Calculated properties

DFT (r2SCAN) predicts that the Ti-Zn-In compound Ti4Zn2In3 [C2/m] has a Ti 3d PDOS per atom integrated over occupied states of 3.0, an occupied Ti 3d band center relative to the Fermi level of -1.44 eV, a Zn 3d PDOS per atom integrated over occupied states of 9.9, an occupied Zn 3d band center relative to the Fermi level of -7.37 eV, an In 5s PDOS per atom integrated over occupied states of 1.2 and an occupied In 5s band center relative to the Fermi level of -6.25 eV.